Computed values

At the r2SCAN ΔSCF level, a random atom in a-Ga-Zn-O (cation ratio Ga:Zn = 2:1) (in the absence of defects) (remark: not checked against measurements; a learned potential made the glass) shows an O 1s core-level binding energy shift relative to the O average in the defect-free film (maximum over 64 sites) of 0.75 eV, an O 1s binding energy shift scatter (1σ, 64 sites) of 0.45 eV, an O 1s core-level binding energy shift relative to the O average in the defect-free film, averaged over the 30 sites bonded to 2 Ga and 1 Zn of 0.01 eV, an O 1s core-level binding energy shift relative to the O average in the defect-free film, averaged over the 4 sites bonded to 2 Ga and 2 Zn of 0.08 eV, an average O 1s binding energy shift of the 18 O atoms coordinated by 3 Ga, with respect to the O average in the defect-free film of 0.43 eV and an O 1s core-level binding energy shift relative to the O average in the defect-free film, averaged over the 7 sites bonded to 1 Ga and 2 Zn of -0.67 eV.